{"formula": "PbSnO2", "sg": "P4mm", "case": "sheet, 3 layers", "xc": "LDA", "remark": "doubtful", "E_vac − E_VBM [eV]": 5.65}
{"formula": "Mg₂CaSb₂", "case": "(0001)-oriented film, about 8 Å thick, with Zn for the outermost Mg", "xc": "GGA-PBEsol", "E_vac − E_VBM [eV]": 5.10}
{"formula": "ordered Ga₀.₅Al₀.₅N(11-20)", "sg": "R3m", "case": "6.3 Å film", "xc": "GGA-PBEsol", "E_vac − E_VBM [eV]": 5.82}
{"formula": "lead monoselenide", "case": "(110)-oriented film, about 9 Å thick, with Mg for the outermost Pb", "xc": "GGA-PBEsol", "E_vac − E_VBM [eV]": 4.83}
{"formula": "cubic gallium monoarsenide(110)", "case": "4.0 Å film", "xc": "GGA-PBE", "E_vac − E_VBM [eV]": 5.19, "observed": "ionisation energy 5.4 eV (single crystal, (110) face, cleaved surface, photoelectric yield spectra)"}
{"formula": "SnGeBi₄Te₈", "sg": "C2/m", "case": "isolated sheet, 2 layers", "xc": "LDA", "E_vac − E_VBM [eV]": 5.13}
{"formula": "Ga₂InAs₃(100)", "sg": "Imm2", "case": "10.2 Å film", "xc": "r²SCAN+D3(BJ)-ATM", "E_vac − E_VBM [eV]": 5.13}
{"formula": "GaIn₂Sb₂As(010)", "sg": "Imm2", "case": "13.3 Å film", "xc": "r²SCAN+D4", "E_vac − E_VBM [eV]": 4.63}
{"formula": "Bi₂MnSe₂Te₂", "sg": "R3m", "case": "isolated sheet, 1 layer", "xc": "PBE+D3(BJ)", "remark": "doubtful", "E_vac − E_VBM [eV]": 5.18}
{"formula": "thorium oxide selenide(100)", "sg": "P4/nmm", "case": "6.0 Å film", "xc": "LDA", "E_vac − E_VBM [eV]": 4.97}
{"formula": "GeBiSbTe₄", "sg": "R3m", "case": "isolated sheet, 2 layers", "xc": "optB86b-vdW", "remark": "doubtful", "E_vac − E_VBM [eV]": 4.87}
{"formula": "copper indium ditelluride(110)", "sg": "I-42d", "case": "4.3 Å film", "xc": "LDA", "E_vac − E_VBM [eV]": 5.00}
{"formula": "stishovite (silicon(IV) oxide)", "case": "(001) face, 8.1 Å film", "xc": "GGA-PBE", "E_vac − E_VBM [eV]": 6.76, "observed": "SiO2 (amorphous): ionisation energy 9.4 eV"}
{"formula": "Si2CGe", "sg": "Pmn21", "case": "(100) surface, 9.7 Å film", "xc": "LDA", "E_vac − E_VBM [eV]": 5.07}
{"formula": "In₈Te₂Se₅S", "sg": "Pm", "case": "isolated sheet, 1 layer", "xc": "PBEsol+D3(BJ)", "E_vac − E_VBM [eV]": 5.87}
{"formula": "ordered Ge₀.₅Sn₀.₅O₂(001)", "sg": "P2₁/c", "case": "5.1 Å film", "xc": "revPBE", "E_vac − E_VBM [eV]": 7.05}